Simulation summary

Cu₂LiNaSe₂ (space group P4mm, No. 99), uniaxially strained by +3% along [001] by MACE-MPA-0 (machine-learned potential) => lowest optical phonon at the zone centre (negative if imaginary) 67.36 cm⁻¹
TiSiN₂O (space group Cc, No. 9), biaxial ε∥ = +1.2%, (001) plane by DFT (PBEsol) => lowest optical phonon at the zone centre (negative if imaginary) 152.0 cm⁻¹
rock-salt InN (space group Fm-3m), +1.5% biaxial strain in the (001) plane by SevenNet-0 (machine-learned potential) => lowest optical phonon at the zone centre (negative if imaginary) 188.6 cm⁻¹
ZrHfAs₃Se (space group P4mm, No. 99) by PET-OMat-S (machine-learned potential) => lowest optical phonon at the zone centre (negative if imaginary) 88.96 cm⁻¹
AlScY₂O₆ (space group P-6m2, No. 187) by DFT (r2SCAN) => lowest optical phonon at the zone centre (negative if imaginary) 105.2 cm⁻¹
Pd₃Ni (space group Pm-3m, No. 221) by DFT (PBE) => lowest optical phonon at the zone centre (negative if imaginary) 140.0 cm⁻¹
diamond (C), biaxially strained by +3% in the (001) plane, cell otherwise fixed by r2SCAN+D3(BJ)-ATM => lowest optical phonon at the zone centre (negative if imaginary) 1244 cm⁻¹, mean electronic relative permittivity 5.890, long-wavelength refractive index (mean over directions) 2.427, birefringence (extraordinary less ordinary index) -0.070; vs measured: unstrained C (diamond, Fd-3m): electronic permittivity = 5.66 (square of optical refractive index), refractive index = 2.4 (visible); unstrained C (graphite, P63/mmc): size of the birefringence = 0.5 (single crystal)
CdHgSTe (space group P3m1, No. 156) by DFT (PBEsol) => lowest optical phonon at the zone centre (negative if imaginary) 23.37 cm⁻¹
1T-PtSe2 (space group P-3m1), -2% biaxial strain in the (0001) plane by PBE+D3(BJ) => lowest optical phonon at the zone centre (negative if imaginary) 165.1 cm⁻¹
CuAu-ordered Ga₀.₅Al₀.₅As (space group P-4m2, No. 115), uniaxially strained by -1% along [001] by GFN1-xTB (tight binding) => lowest optical phonon at the zone centre (negative if imaginary) 57.49 cm⁻¹
B2 MgAg (space group Pm-3m), +1.5% biaxial strain in the (111) plane, other dimensions held by DFT (PBEsol) => lowest optical phonon at the zone centre (negative if imaginary) 193.1 cm⁻¹
NbO (space group Pm-3m, No. 221), biaxial ε∥ = -2%, (001) plane by DFT (PBEsol) => lowest optical phonon at the zone centre (negative if imaginary) 145.9 cm⁻¹
Ba₂OI₂ (space group Ibam, No. 72) by DFT (r2SCAN) => lowest optical phonon at the zone centre (negative if imaginary) 47.67 cm⁻¹
K2NiF4-type TiSr₂O₄, biaxial ε∥ = +1.5%, (100) plane by DFT (r2SCAN) (remark: doubtful) => lowest optical phonon at the zone centre (negative if imaginary) 54.49 cm⁻¹
rock salt AgCl (space group Fm-3m, No. 225), biaxial ε∥ = +0.8%, (111) plane by MACE-MPA-0 (machine-learned potential) => lowest optical phonon at the zone centre (negative if imaginary) 82.68 cm⁻¹
ordered Si₀.₅Ge₀.₅ (space group P3m1, No. 156), pressurized to 4 GPa by MACE-MPA-0 (machine-learned potential) => lowest optical phonon at the zone centre (negative if imaginary) 60.74 cm⁻¹